With DFT-PBE, we obtain for tetragonal PbFe$_{2}$SnO$_{6}$ [P4/mmm, tetragonal] a magnetic moment of 0.7 μB per atom.
Calculations on monoclinic Hf$_{4}$Zr$_{2}$CS$_{5}$ [Cm, monoclinic] with DFT-PBEsol yield a calculated band gap of 0.0 eV.
Calculations on orthorhombic CdIn$_{2}$S$_{4}$ [Aem2, orthorhombic] with DFT-r2SCAN yield an energy relative to the I-4 order of 15.04 meV/atom.
With DFT (LDA), we obtain for Ga3AlP4 [R3m] a volume of 20 Å³ per atom.